Task: estimate the PBE+D3(BJ) result for BiTaSe4 (P2/m).
Answer: electronic DOS in a window of about ±0.2 eV centered on the Fermi energy 0.175 states/eV per atom

As measured, unstrained FeCO3 (calcite type, R-3c) has an ordered moment of 5 μB (for Fe, neutron diffraction).
Q: What does PBEsol give for siderite (FeCO3) (R-3c) (-1.5% uniaxial strain along [1-100])?
A: The electronic DOS in a window of about ±0.2 eV centered on the Fermi energy is 0.917 states/eV per atom, the spin polarization P close to the Fermi level is -100 %, the max. atomic spin moment ms is 3.382 Bohr magnetons, the strain-induced change in total energy is 0.848 meV per atom and the uniaxial stress (tension positive) is -1.945 GPa.

Task: estimate the PBE+D3(BJ) result for Ge2CO2 (I-4m2, No. 119) (-3% biaxial strain in the (001) plane).
Answer: strain-induced change in total energy 20.22 meV per atom and ⟨σ∥⟩ (tension positive) -8.989 GPa

Q: What does PBEsol give for HfP2S6 (Fdd2, No. 43) (+0.5% biaxial strain in the (001) plane)?
A: The hole effective mass (harmonic mean over directions) is 1.516 m_0, the strain-induced change in total energy is -0.003 meV per atom and the ⟨σ∥⟩ (tension positive) is 0.080 GPa.